DFT results

At the r²SCAN+rVV10 level, a surface Ge atom (bonded to Si and 2 Ge, and to Hf of the adsorbate; 0.2 Å below the adsorbate-free surface's top heavy atom) beside intact adsorbed HfCp(NMe2)3 on (100)-oriented Si0.5Ge0.5 with a bare surface (tilted dimers, p(2×2) superstructure) (coverage 0.82 per nm²) (remark: one random arrangement of the alloy; partly dissociated, with a bond stretched by over 18%; at best metastable, as a reacted form is lower) shows a bond length Ge-Si of 2.44 Å, a shortest bond length Ge-Ge of 2.48 Å, a longest bond length Ge-Ge of 2.50 Å and a bond length Ge-Hf (to the adsorbate) of 3.01 Å.